Computed values

formula; functional; result
rhombohedral InSe(0001) on a Ca₃SiO(110) substrate; r2SCAN+rVV10; "interfacial work of separation 0.819 J/m^2; closest atomic contact across the interface 2.33 angstrom; interface dipole 1.92 eV"
Cu₂GeTe₃(010) on a bcc W(110) substrate, fit 4; r2SCAN+rVV10; "interfacial work of separation 2.32 J/m^2; closest atomic contact across the interface 2.57 angstrom; contact potential difference V_CPD -0.442 eV"
rhombohedral Al₂O₃(011̄2) on a TeO₃(011̄2) substrate; r2SCAN+rVV10; "interfacial work of separation 2.03 J/m^2; closest atomic contact across the interface 1.70 angstrom; interface dipole -3.08 eV"
P-3m1 Ni2In3(0001) on P4/mmm MnAl(201); r2SCAN+rVV10; "interfacial work of separation 2.11 J/m^2; closest atomic contact across the interface 2.56 angstrom; contact potential difference V_CPD 0.0425 eV"
ZnTe(100) on a CuInTe₂(001) substrate, fit 2; r2SCAN+rVV10; "interfacial work of separation 1.60 J/m^2; closest atomic contact across the interface 2.57 angstrom; interface dipole 0.0660 eV"
Sc₂O₂S(0001) on a CdTe(111)B substrate; r2SCAN+rVV10; "interfacial work of separation 0.420 J/m^2; closest atomic contact across the interface 2.21 angstrom; interface dipole -0.393 eV"
Pnna SnWO4(110) on C2/c BiVO4(110); r2SCAN+rVV10; "interfacial work of separation 0.589 J/m^2; closest atomic contact across the interface 2.20 angstrom; interface dipole 1.05 eV"
PdS(101) on a K₂Pt(110) substrate; r2SCAN+rVV10; "interfacial work of separation 1.55 J/m^2; closest atomic contact across the interface 2.24 angstrom; interface dipole 3.41 eV"